- NiAl3 (Pmmm), neutral Al vacancy (next to 10 Al and 2 Ni), 32-atom cell: AM05 density of states within about 0.4 eV of the Fermi level 0.402 states/eV per atom
- ordered Ta0.375Nb0.625 (P4/mmm, #123), neutral Nb vacancy (site 2 of 3), periodic cell with 32 atoms: r2SCAN+SOC density of states within about 0.4 eV of the Fermi level 1.309 states/eV per atom
- LaPtAs (P-6m2, #187), Ba dopant on a La site, 1 of 12 replaced: DFT-r2SCAN density of states within about 0.4 eV of the Fermi level 0.318 states/eV per atom
- Zr5Pb3 (P6_3/mcm, #193): DFT-PBEsol density of states within about 0.4 eV of the Fermi level 0.718 states/eV per atom
- Ca2AgIn8 (P4/mmm, #123): BEEF-vdW density of states within about 0.4 eV of the Fermi level 0.449 states/eV per atom
- Zr3Ti3Ge2P (P-62m, #189): DFT (LDA) density of states within about 0.4 eV of the Fermi level 0.521 states/eV per atom
- ordered In0.25Ga0.75As0.25Sb0.75 (R3m, #160), neutral H interstitial, periodic cell with 32 atoms: optB88-vdW density of states within about 0.4 eV of the Fermi level 0.131 states/eV per atom
- Y2Pd4Ga3Ge (P-4m2, #115), neutral Pd vacancy (site 3 of 3), periodic cell with 30 atoms: BEEF-vdW density of states within about 0.4 eV of the Fermi level 0.543 states/eV per atom
- K2N2F (P-1), P substituting for N, 1 in 14: DFT-r2SCAN density of states within about 0.4 eV of the Fermi level 0.363 states/eV per atom
- Ca2Cu3O5 (Cmmm), Ba substituting for Ca, 1 in 8: DFT-r2SCAN density of states within about 0.4 eV of the Fermi level 0.253 states/eV per atom
- ordered Hf0.75Ti0.25Se1.5Te0.5 (P2/m, #10), Sb dopant on a Se site (next to 3 Hf), 1 of 24 replaced: SCAN+rVV10 density of states within about 0.4 eV of the Fermi level 0.312 states/eV per atom
- Ti5Ge2Sb (I4/mcm): DFT (LDA) density of states within about 0.4 eV of the Fermi level 1.053 states/eV per atom